When an aluminum-for-gallium substitution (Al_Ga) in Au1 Ga1 Sn1 Zr1 in Pmmm (substitution level 1/8) is calculated with GGA-PBEsol, the electronic density of states near the Fermi level (within about 0.4 eV) is 0.426 states/eV per atom.

When Lu3 Ni2 Ru4 Y3 in I4/mmm is calculated with r2SCAN meta-GGA, the electronic density of states near the Fermi level (within about 0.4 eV) is 0.494 states/eV per atom, the polycrystalline shear modulus in the Voigt-Reuss-Hill approximation is 52.97 GPa, the E_Hill is 137.7 GPa, the enthalpy of mixing ΔH_mix from the P4/mmm end members Y3Ru2Ni and Lu3Ru2Ni is 7.007 meV atom⁻¹, the Poisson's ratio (Voigt–Reuss–Hill average) is 0.300 and the longitudinal sound velocity vl (polycrystalline) is 4.366 km/s.

We ran BEEF-vdW on an aluminum-for-zinc substitution (Al_Zn) in Co4 Sc1 Zn1 in F-43m (substitution level 1/4) and found that its electronic density of states near the Fermi level (within about 0.4 eV) is 1.126 states/eV per atom, its spin polarisation in the vicinity of the Fermi level is -58.52 %, its net spin magnetisation per cell is 18.2 μB and its largest local magnetic moment (spin contribution) is 1.300 μB.

When Nb1 Pt2 Ru1 in P4/mmm is calculated with HISS, the electronic density of states near the Fermi level (within about 0.4 eV) is 0.454 states/eV per atom.

When a neutral platinum monovacancy (V_Pt) (site 1 of 3) in Ag1 Ca2 Ga3 Pt4 in P-4m2 (30-site supercell) is calculated with BLYP, the electronic density of states near the Fermi level (within about 0.4 eV) is 0.398 states/eV per atom.

When a neutral O interstitial in Sc2MnPd9 in P4/mmm (24-atom cell) is calculated with MGGAC, the electronic density of states near the Fermi level (within about 0.4 eV) is 0.594 states/eV per atom, the spin polarisation in the vicinity of the Fermi level is -5.52 %, the net spin magnetisation per cell is 9.626 μB and the largest local magnetic moment (spin contribution) is 4.246 μB.

We ran r²SCAN+SOC on a germanium-for-indium substitution (Ge_In) in In2 Pt1 in Fm-3m (substitution level 1/16) and found that its electronic density of states near the Fermi level (within about 0.4 eV) is 0.407 states/eV per atom.

When Ga substituting for Al (site 1 of 5) in MgLa2Al7 in P-4m2 (1 in 28) is calculated with SOGGA, the electronic density of states near the Fermi level (within about 0.4 eV) is 0.452 states/eV per atom.

When a manganese-for-ruthenium substitution (Mn_Ru) in Rh2 Ru1 Zr3 in P4/mmm (substitution level 1/4) is calculated with r2SCAN meta-GGA, the electronic density of states near the Fermi level (within about 0.4 eV) is 0.724 states/eV per atom.

When a neutral gallium monovacancy (V_Ga) (8-fold site) in Ga2 In1 Sn1 in P4/nmm (32-site supercell) is calculated with HSE06 hybrid DFT (remark: doubtful), the electronic density of states near the Fermi level (within about 0.4 eV) is 0.466 states/eV per atom.

We ran r2SCAN meta-GGA on the neutral carbon interstitial (C_i) in Al9 Co2 Y3 in Immm (28-site supercell) and found that its electronic density of states near the Fermi level (within about 0.4 eV) is 0.328 states/eV per atom.

When a niobium-for-tantalum substitution (Nb_Ta) in L12 TaIr3 in Pm-3m (substitution level 1/8) is calculated with TM, the electronic density of states near the Fermi level (within about 0.4 eV) is 0.393 states/eV per atom.